{"formula": "AlAs/Al0.75Ga0.25P0.6875Sb0.3125 on GaAs(001)", "xc": "HSE06 + SOC", "barrier height for electrons going from AlAs to Al0.75Ga0.25P0.6875Sb0.3125 [eV]": -0.0115, "barrier height for holes going from AlAs to Al0.75Ga0.25P0.6875Sb0.3125 [eV]": -0.472, "calculated bandgap of AlAs [eV]": 1.97, "calculated bandgap of Al0.75Ga0.25P0.6875Sb0.3125 [eV]": 1.49}
{"formula": "InxAl1−xAs (x = 0.1875)/InP heterojunction grown on InP(001)", "xc": "HSE06 + SOC", "barrier height for electrons going from In0.1875Al0.8125As to InP [eV]": -0.479, "barrier height for holes going from In0.1875Al0.8125As to InP [eV]": 0.110, "calculated bandgap of In0.1875Al0.8125As [eV]": 1.75, "calculated bandgap of InP [eV]": 1.38}
{"formula": "InxGa1−xAs (x = 0.375)/In0.5Al0.4375Ga0.0625As heterojunction grown on In0.375Al0.625As(001)", "xc": "HSE06 + SOC", "barrier height for electrons going from In0.375Ga0.625As to In0.5Al0.4375Ga0.0625As [eV]": 0.394, "barrier height for holes going from In0.375Ga0.625As to In0.5Al0.4375Ga0.0625As [eV]": 0.221, "calculated bandgap of In0.375Ga0.625As [eV]": 0.726, "calculated bandgap of In0.5Al0.4375Ga0.0625As [eV]": 1.34}
{"formula": "InxGa1−xAs (x = 0.4375)/In0.4375Al0.5625As0.375P0.625 heterojunction grown on In0.375Al0.625As(001)", "xc": "HSE06 + SOC", "barrier height for electrons going from In0.4375Ga0.5625As to In0.4375Al0.5625As0.375P0.625 [eV]": 0.621, "barrier height for holes going from In0.4375Ga0.5625As to In0.4375Al0.5625As0.375P0.625 [eV]": 0.511, "calculated bandgap of In0.4375Ga0.5625As [eV]": 0.719, "calculated bandgap of In0.4375Al0.5625As0.375P0.625 [eV]": 1.85}
{"formula": "BaZrO3/BiScO3 heterojunction grown on LaInO3(001)", "xc": "a dielectric-dependent hybrid + SOC", "remark": "this method failed a lab check: barrier for electrons", "barrier height for electrons going from BaZrO3 to BiScO3 [eV]": -1.02}
{"formula": "GaAs0.875Sb0.125/GaAs on GaAs0.875Sb0.125(110)", "xc": "HSE06 + SOC", "barrier height for electrons going from GaAs0.875Sb0.125 to GaAs [eV]": -0.00163, "barrier height for holes going from GaAs0.875Sb0.125 to GaAs [eV]": 0.135, "calculated bandgap of GaAs0.875Sb0.125 [eV]": 0.992, "calculated bandgap of GaAs [eV]": 1.13}
{"formula": "Ba0.5Ca0.5HfO3/KTaO3 on BaTiO3(001)", "xc": "a dielectric-dependent hybrid + SOC", "remark": "this method failed a lab check: barrier for electrons", "barrier height for electrons going from Ba0.5Ca0.5HfO3 to KTaO3 [eV]": -1.98}
{"formula": "GaAs/In0.0625Al0.1875Ga0.75As0.625P0.375 on GaAs(001)", "xc": "HSE06 + SOC", "barrier height for electrons going from GaAs to In0.0625Al0.1875Ga0.75As0.625P0.375 [eV]": 0.265, "barrier height for holes going from GaAs to In0.0625Al0.1875Ga0.75As0.625P0.375 [eV]": 0.224, "calculated bandgap of GaAs [eV]": 1.30, "calculated bandgap of In0.0625Al0.1875Ga0.75As0.625P0.375 [eV]": 1.79}